amorphous InGaZnO$_{4}$ (a-InGaZnO$_{4}$), O atom (bonded to 2 In, 1 Ga and 1 Zn; 3.20 Å from the defect) at an O vacancy (charge 0; the missing O was bonded to 1 In, 1 Ga and 2 Zn; nearest metals Ga at 1.5 Å, Zn at 1.7 Å, In at 2.3 Å, Zn at 2.6 Å and Zn at 3.3 Å)
functional: HSE06 on r²SCAN geometries
remark: such values missed their lab check; a learned potential made the glass; the sign means little, as η is near 1
¹⁷O quadrupolar coupling constant C_Q: 1.42 MHz